With r2SCAN meta-GGA, we obtain for NbCrN [P4/nmm, no. 129] an elastic shear modulus of 163 GPa, a modulus of elasticity of 395 GPa, a Poisson's ratio (μ) of 0.21, a D_calc of 7.78 g/cc, a bulk modulus under hydrostatic loading of 226 GPa and a Ranganathan–Ostoja-Starzewski anisotropy index of 0.39.
With r2SCAN meta-GGA, we obtain for antimony-121 Mössbauer spectra of RhNiLaSbP [P4/nmm, no. 129] a Sb isomer shift relative to InSb of 1.99 mm/s, an antimony nuclear quadrupole coupling e²Qq of -2.38 mm/s, an EFG Vzz (Sb) of 5.42 ×10²¹ V/m² and an asymmetry parameter of the electric field gradient at Sb of 0.00.